When orthorhombic MgB$_{2}$O$_{4}$ in Ama2, no. 40 is calculated with PBEsol, fully quasi-harmonic, the mean linear thermal expansion at 300 K in the full quasi-harmonic approximation by PBEsol is 5.6 10⁻⁶/K. When Th3InN in Pm-3m is calculated with PBEsol, fully quasi-harmonic, the mean linear thermal expansion at 300 K in the full quasi-harmonic approximation by PBEsol is 8.8 10⁻⁶/K. We ran PBEsol, fully quasi-harmonic on monoclinic TaAcO$_{4}$ in C2/c, no. 15 and found that its mean linear thermal expansion at 300 K in the full quasi-harmonic approximation by PBEsol is 11.8 10⁻⁶/K. We ran PBEsol, fully quasi-harmonic on orthorhombic AcGdO$_{3}$ in Pnma, no. 62 and found that its mean linear thermal expansion at 300 K in the full quasi-harmonic approximation by PBEsol is 6.9 10⁻⁶/K. We ran PBEsol, fully quasi-harmonic on ZrNbSi in P4/nmm and found that its mean linear thermal expansion at 300 K in the full quasi-harmonic approximation by PBEsol is 6.1 10⁻⁶/K. When orthorhombic ScY$_{2}$C$_{4}$S in Imm2, no. 44 is calculated with PBEsol, fully quasi-harmonic, the mean linear thermal expansion at 300 K in the full quasi-harmonic approximation by PBEsol is 10.9 10⁻⁶/K. When cubic GaNaCs$_{2}$F$_{6}$ in Fm$\bar{3}$m, no. 225 is calculated with PBEsol, fully quasi-harmonic, the mean linear thermal expansion at 300 K in the full quasi-harmonic approximation by PBEsol is 46.1 10⁻⁶/K. When orthorhombic LaLiB$_{2}$O$_{5}$ in C222$_{1}$, no. 20 is calculated with PBEsol, fully quasi-harmonic, the mean linear thermal expansion at 300 K in the full quasi-harmonic approximation by PBEsol is 14.3 10⁻⁶/K. When orthorhombic Pt$_{3}$CaO$_{6}$ in Cmmm, no. 65 is calculated with PBEsol, fully quasi-harmonic, the mean linear thermal expansion at 300 K in the full quasi-harmonic approximation by PBEsol is 5.8 10⁻⁶/K. When BaAg2GeS4 in I-42m is calculated with PBEsol, fully quasi-harmonic, the mean linear thermal expansion at 300 K in the full quasi-harmonic approximation by PBEsol is 12.4 10⁻⁶/K. We ran PBEsol on Al2SiCN2 in R3m and found that its mean linear thermal expansion at 300 K in the full quasi-harmonic approximation by PBEsol is 3.1 10⁻⁶/K and its share of the other modes' expansion at 300 K that stiffening modes cancel, by PBEsol is 1 %. We ran PBEsol, fully quasi-harmonic on tetragonal Zr$_{3}$ScAs$_{4}$ in P4/mmm, no. 123 and found that its mean linear thermal expansion at 300 K in the full quasi-harmonic approximation by PBEsol is 10.1 10⁻⁶/K. We ran PBEsol on CuPS3 in C2221 and found that its mean linear thermal expansion at 300 K in the full quasi-harmonic approximation by PBEsol is 12.3 10⁻⁶/K and its share of the other modes' expansion at 300 K that stiffening modes cancel, by PBEsol is 0.0 %. When orthorhombic Pt$_{3}$La$_{2}$Ge$_{5}$ in Ibam, no. 72 is calculated with PBEsol, the mean linear thermal expansion at 300 K in the full quasi-harmonic approximation by PBEsol is 13.5 10⁻⁶/K and the share of the positive part of the expansion at 300 K that modes with a negative Grüneisen parameter cancel, by PBEsol is 0.0 %. When cubic Co$_{21}$Re$_{2}$B$_{6}$ in Fm$\bar{3}$m, no. 225 is calculated with PBEsol, the mean linear thermal expansion at 300 K in the full quasi-harmonic approximation by PBEsol is 8.0 10⁻⁶/K and the share of the other modes' expansion at 300 K that stiffening modes cancel, by PBEsol is 0.0 %. When chalcopyrite CuBS$_{2}$ is calculated with PBEsol, the mean linear thermal expansion at 300 K in the full quasi-harmonic approximation by PBEsol is 7.7 10⁻⁶/K and the share of the other modes' expansion at 300 K that stiffening modes cancel, by PBEsol is 0.0 %. When hexagonal Hg$_{2}$NaO$_{2}$I in P6$_{2}$22, no. 180 is calculated with PBEsol, fully quasi-harmonic, the mean linear thermal expansion at 300 K in the full quasi-harmonic approximation by PBEsol is 26.5 10⁻⁶/K. We ran PBEsol on hexagonal BiBaCs in P6$_{3}$/mmc, no. 194 and found that its mean linear thermal expansion at 300 K in the full quasi-harmonic approximation by PBEsol is 32.9 10⁻⁶/K and its share of the other modes' expansion at 300 K that stiffening modes cancel, by PBEsol is 0.0 %. We ran PBEsol, fully quasi-harmonic on Li10Ca2O7 in P-3m1 and found that its mean linear thermal expansion at 300 K in the full quasi-harmonic approximation by PBEsol is 22.2 10⁻⁶/K.